First-principles data

compound  space group  method  result
cubic Ga4ZnMgO8  F-43m, no. 216  GFN1-xTB (tight binding)  G_VRH 37.76 GPa; VRH Young's modulus 100.2 GPa; highest Γ-point phonon frequency of the simulation cell 522.5 cm-1; ν (Hill average) 0.327; longitudinal sound velocity vl (polycrystalline) 5.312 km s⁻¹; S-wave velocity of the polycrystalline material 2.695 km s⁻¹
rhombohedral BiY2Te  R-3m, no. 166  SevenNet-l3i5 (machine-learned potential)  G_VRH 21.26 GPa; VRH Young's modulus 56.23 GPa; elastic constant C11 84.42 GPa; elastic constant C12 33.14 GPa; elastic constant C13 45.23 GPa; elastic constant C33 60.77 GPa
trigonal CdCa2O3  P-3m1, no. 164  r2SCAN  G_VRH 66.29 GPa; VRH Young's modulus 169.2 GPa; elastic constant C11 222.7 GPa; elastic constant C12 82.23 GPa; elastic constant C13 79.55 GPa
rhombohedral InNa2CsCl6  R3, no. 146  PBEsol  G_VRH 6.14 GPa; VRH Young's modulus 16.26 GPa; elastic constant C11 24.19 GPa; elastic constant C12 12.00 GPa; elastic constant C13 9.95 GPa
TaNb2AlB8  P6/mmm  PET-OMAD-S (machine-learned potential)  G_VRH 132.7 GPa; VRH Young's modulus 334.5 GPa; elastic constant C11 521.5 GPa; elastic constant C12 63.35 GPa; elastic constant C13 139.6 GPa; elastic constant C33 368.5 GPa
rhombohedral AuTaTiC  R3m, no. 160  PET-MAD-S 1.6 (machine-learned potential)  G_VRH 66.54 GPa; VRH Young's modulus 176.2 GPa; elastic constant C11 260.2 GPa; elastic constant C12 90.92 GPa; elastic constant C13 133.7 GPa; elastic constant C33 275.9 GPa
Ta3TiC2Sn2  P3m1  PBEsol  G_VRH 62.71 GPa; VRH Young's modulus 163.1 GPa; elastic constant C11 212.8 GPa; elastic constant C12 47.77 GPa; elastic constant C13 166.2 GPa; elastic constant C33 266.9 GPa
tetragonal MoTaSi2P2  P4mm, no. 99  PET-OMAD-S (machine-learned potential)  G_VRH 104.5 GPa; VRH Young's modulus 263.8 GPa; elastic constant C11 282.1 GPa; elastic constant C12 138.8 GPa; elastic constant C13 113.3 GPa; elastic constant C33 381.7 GPa
Mg3Au2Cu  Cmmm  PET-OMat-S (machine-learned potential)  G_VRH 31.24 GPa; VRH Young's modulus 82.19 GPa; ν (Hill average) 0.315; longitudinal sound velocity vl (polycrystalline) 3.691 km s⁻¹; S-wave velocity of the polycrystalline material 1.916 km s⁻¹; θD from the mean sound velocity 247.1 K
tetragonal HfBa4Ge3O12  P4/mmm, no. 123  PBEsol  G_VRH 112.2 GPa; VRH Young's modulus 275.1 GPa; ν (Hill average) 0.227; longitudinal sound velocity vl (polycrystalline) 6.472 km s⁻¹; S-wave velocity of the polycrystalline material 3.849 km s⁻¹
monoclinic MgGeSbAsO8  Cm, no. 8  PBEsol  G_VRH 43.03 GPa; VRH Young's modulus 107.6 GPa; highest Γ-point phonon frequency of the simulation cell 897.9 cm-1; MgGeSb2O8–MgGeAs2O8 mixing energy (C2/m endmembers as reference) 16.12 meV per atom; ν (Hill average) 0.250; longitudinal sound velocity vl (polycrystalline) 5.137 km s⁻¹
TaW2Mo  Immm  PET-OMAD-S (machine-learned potential)  G_VRH 98.55 GPa; VRH Young's modulus 262.4 GPa; ν (Hill average) 0.331; longitudinal sound velocity vl (polycrystalline) 4.835 km s⁻¹; S-wave velocity of the polycrystalline material 2.428 km s⁻¹; θD from the mean sound velocity 321.7 K
monoclinic Al5Ag  C2/m, no. 12  MACE-MPA-0 (machine-learned potential)  G_VRH 20.19 GPa; VRH Young's modulus 56.03 GPa; ν (Hill average) 0.388; longitudinal sound velocity vl (polycrystalline) 5.231 km s⁻¹; S-wave velocity of the polycrystalline material 2.240 km s⁻¹; θD from the mean sound velocity 294.9 K
Nb2Ge  P-62m  PET-OMAD-S (machine-learned potential)  G_VRH 65.20 GPa; VRH Young's modulus 173.8 GPa; elastic constant C11 257.7 GPa; elastic constant C12 148.8 GPa; elastic constant C13 128.2 GPa; elastic constant C33 241.1 GPa
monoclinic ZrCaK2S4  P2/m, no. 10  Hartree-Fock  G_VRH 28.12 GPa; VRH Young's modulus 68.96 GPa; ν (Hill average) 0.226; longitudinal sound velocity vl (polycrystalline) 5.538 km s⁻¹; S-wave velocity of the polycrystalline material 3.295 km s⁻¹
tetragonal Tl2CdSiSe4  I-42m, no. 121  PET-OMat-S (machine-learned potential)  G_VRH 7.59 GPa; VRH Young's modulus 20.56 GPa; elastic constant C11 34.96 GPa; elastic constant C12 15.17 GPa; elastic constant C13 13.09 GPa; elastic constant C33 67.42 GPa